First-principles data

With DFT (LDA), we obtain for As1 Cu1 Te2 in P4̄m2 a DOS within ~0.2 eV of EF of 0.259 states/eV per atom and an average Fermi velocity of 4.068 10⁵ m/s. Calculations on cubic cadmium zirconate with DFT-PBEsol (remark: doubtful) yield a DOS within ~0.2 eV of EF of 0.078 states/eV per atom. Calculations on Cd3BiNAs2 in P-6m2 (at 3 GPa) with rSCAN yield a DOS within ~0.2 eV of EF of 0.160 states/eV per atom. With PW91, we obtain for C1 N1 Ti2 in Pmm2 (+1.2% equibiaxial strain in (100)) a DOS within ~0.2 eV of EF of 0.741 states/eV per atom and an average Fermi velocity of 2.222 10⁵ m/s.